Simulation summary

## gaseous RuH(OOSi(OSiH3)3)(chd)(CO)2, chd: 1,3-cyclohexadiene
ωB97X-D3(BJ) results
remark: a species has a lower, rearranged form
dipole moment: 6.01 D

## gaseous SbCl3(OMe2)
PBE0-D3(BJ) results
dipole moment: 4.90 D
highest occupied molecular orbital (HOMO) energy: -8.04 eV
calculated E_LUMO − E_HOMO: 6.37 eV
zero-point vibrational energy (ZPVE): 222.9 kJ mol⁻¹
standard absolute molar entropy, 298 K: 464 J/(mol K)
harmonic frequency of the mode with the highest IR intensity: 340 cm-1

## an isolated pair of neutral Rb and Xe atoms, lowest electronic state found, positive if the Xe end is positive
scalar-relativistic r²SCAN results
dipole moment μ at an interatomic distance of 3.5 Å: 2.15 D
dipole moment μ at an interatomic distance of 3.75 Å: 1.87 D
dipole moment μ at an interatomic distance of 4 Å: 1.54 D

## gaseous Ta(OH)3
PBE0-D3(BJ) results
dipole moment: 0.01 D
highest occupied molecular orbital (HOMO) energy: -4.44 eV
calculated E_LUMO − E_HOMO: 4.02 eV
zero-point vibrational energy (ZPVE): 98.8 kJ mol⁻¹
standard absolute molar entropy, 298 K: 348 J/(mol K)
harmonic frequency of the mode with the highest IR intensity: 3987 cm-1

## gaseous Cr(C6H6)2, from the crystal with space group Pa-3, 4 formula units per primitive cell
rev-vdW-DF2 results
dipole moment: 0.00 D
lowest harmonic vibrational frequency: 48 cm-1
mean r(Cr–C): 2.132 Å

## gaseous SbCl2(NMe2)
PBE0-D3(BJ) results
dipole moment: 3.30 D
highest occupied molecular orbital (HOMO) energy: -6.98 eV
calculated E_LUMO − E_HOMO: 5.47 eV
zero-point vibrational energy (ZPVE): 221.0 kJ mol⁻¹
standard absolute molar entropy, 298 K: 410 J/(mol K)
harmonic frequency of the mode with the highest IR intensity: 981 cm-1

## gaseous Al(tBu)Cl2, name: (tert-butyl)dichloroaluminium
ωB97M-V without VV10//ωB97X-D3(BJ) results
dipole moment: 2.14 D

## gaseous HfCl3(OMe), name: trichloro(methoxo)hafnium
ωB97M-V without VV10//ωB97X-D3(BJ) results
dipole moment: 3.29 D

## gaseous TiCp(NH2)2, name: diamido(cyclopentadienyl)titanium
ωB97M-V without VV10//ωB97X-D3(BJ) results
dipole moment: 0.44 D

## gaseous RhI, name: rhodium monoiodide
ωB97M-V without VV10//ωB97X-D3(BJ) results
dipole moment: 5.28 D

## gaseous Si(OH)2(OSiH3)2
ωB97X-D3(BJ) results
dipole moment: 1.16 D

## gaseous Zr(NMe2)3(iPr-amd), iPr-amd: N,N'-diisopropylacetamidinato
PBE0-D3(BJ) results
dipole moment: 2.71 D
highest occupied molecular orbital (HOMO) energy: -5.32 eV
calculated E_LUMO − E_HOMO: 4.96 eV
zero-point vibrational energy (ZPVE): 1281.1 kJ mol⁻¹
standard absolute molar entropy, 298 K: 773 J/(mol K)
harmonic frequency of the mode with the highest IR intensity: 1590 cm-1

## isolated Si⁰–W⁰ atom pair, lowest electronic state found, positive if the W end is positive
scalar-relativistic r²SCAN results
dipole moment μ at an interatomic distance of 1.2 Å: 1.82 D
dipole moment μ at an interatomic distance of 1.3 Å: -1.14 D
dipole moment μ at an interatomic distance of 1.4 Å: -0.28 D
dipole moment μ at an interatomic distance of 1.5 Å: 0.35 D
dipole moment μ at an interatomic distance of 1.6 Å: 0.82 D
dipole moment μ at an interatomic distance of 1.8 Å: 1.50 D

## gaseous triplet CuH(CH3O)Cl
ωB97X-D3(BJ) results
remark: a species has a lower, rearranged form; a species is a high-lying triplet, not what would really form
dipole moment: 5.11 D

## gaseous In(OtBu)3(C2H7N) (C2H7N has SMILES CNC), from the crystal with space group P21/c, 4 formula units per primitive cell, hypothetical packing copied from the Ga analogue, an ordered model of a disordered crystal
rev-vdW-DF2 results
dipole moment: 3.28 D
mean r(In–O): 2.040 Å
mean r(In–N): 2.324 Å

## isolated N⁰–Ca⁰ atom pair, lowest electronic state found, positive if the Ca end is positive
scalar-relativistic r²SCAN results
remark: the basis may hold a barely bound electron too tightly
dipole moment μ at an interatomic distance of 0.5 Å: -1.31 D

## gaseous MoOCl3I
ωB97X-D3(BJ) results
dipole moment: 0.33 D

## gaseous WO2HBr
PBE0-D3(BJ) results
dipole moment: 2.37 D
highest occupied molecular orbital (HOMO) energy: -9.49 eV
calculated E_LUMO − E_HOMO: 6.04 eV
zero-point vibrational energy (ZPVE): 38.5 kJ mol⁻¹
standard absolute molar entropy, 298 K: 333 J/(mol K)
harmonic frequency of the mode with the highest IR intensity: 1029 cm-1

## gaseous Mo(C4H6)(CO)3, name: (butadiene)tricarbonylmolybdenum
ωB97M-V without VV10//ωB97X-D3(BJ) results
dipole moment: 3.79 D

## gaseous SiH2F2, name: difluorosilane
ωB97M-V without VV10//ωB97X-D3(BJ) results
dipole moment: 1.52 D
isotropic static electronic polarizability: 3.86 Å^3

## isolated Fe⁰–Se⁰ atom pair, lowest electronic state found, positive if the Se end is positive
scalar-relativistic r²SCAN results
dipole moment μ at an interatomic distance of 0.6 Å: 2.55 D
dipole moment μ at an interatomic distance of 0.7 Å: 1.45 D
dipole moment μ at an interatomic distance of 0.8 Å: -0.79 D
dipole moment μ at an interatomic distance of 0.9 Å: -0.49 D
dipole moment μ at an interatomic distance of 1 Å: -0.14 D
dipole moment μ at an interatomic distance of 1.1 Å: 0.87 D

## gaseous CH3N(CH3)CH2CH(CH3)OSiH2SiH3
ωB97X-D3(BJ) results
dipole moment: 3.01 D

## gaseous SeOCl2, name: dichlorooxoselenium
ωB97M-V without VV10//ωB97X-D3(BJ) results
dipole moment: 2.39 D

## gaseous GeMe3(NHEt)
PBE0-D3(BJ) results
dipole moment: 0.77 D
highest occupied molecular orbital (HOMO) energy: -6.25 eV
calculated E_LUMO − E_HOMO: 5.97 eV
zero-point vibrational energy (ZPVE): 504.9 kJ mol⁻¹
standard absolute molar entropy, 298 K: 456 J/(mol K)
harmonic frequency of the mode with the highest IR intensity: 836 cm-1